Experimentally, undoped InSb (sphalerite, F-43m) has a band gap of 0.17 eV (300 K, direct). HSE12 predicts that Sc substituting for In in InSb (P3m1) (1 in 18) has a theoretical widest gap near the Fermi level of 0.886 eV and a theoretical gap between filled and empty levels of 0.886 eV.

In experiments on WO3 (P21/c), the band gap is 2.7 eV. r²SCAN+rVV10 predicts that tungstic oxide (WO3) (P6_3/mcm) has a theoretical widest gap near the Fermi level of 1.506 eV and a theoretical gap between filled and empty levels of 1.506 eV.

HSE06 predicts that Ca replacing K (site 3 of 3) in K3NaZn2Sn2 (Pm) (1 in 12) has a theoretical widest gap near the Fermi level of 0.375 eV and a theoretical gap between filled and empty levels of 0.000 eV.

HSE06 gives Na2NbVS4 (P-6m2) a theoretical widest gap near the Fermi level of 0.408 eV and a theoretical gap between filled and empty levels of 0.408 eV.

HSE06 predicts that Te replacing Se in a sheet of Mg2SeI2 (1 in 9) has a theoretical widest gap near the Fermi level of 3.459 eV and a theoretical gap between filled and empty levels of 3.459 eV.

HSE06 gives a neutral vacant In site (site 4 of 4) in ScIn4N5 (Cm) (30-atom cell) a theoretical widest gap near the Fermi level of 0.601 eV, a theoretical gap between filled and empty levels of 0.367 eV, a net spin moment of the cell of 3 μB and a largest spin moment on one atom of 0.750 μB.

Measurements on V2O5 (Pmmn) find a band gap of 2.2 eV (indirect). r2SCAN gives alpha-vanadia a theoretical widest gap near the Fermi level of 2.196 eV and a theoretical gap between filled and empty levels of 2.196 eV.

PBEsol gives Mo substituting for Cr in Sc2CrH6 (Fm-3m) (1 in 4) a theoretical widest gap near the Fermi level of 0.544 eV and a theoretical gap between filled and empty levels of 0.544 eV.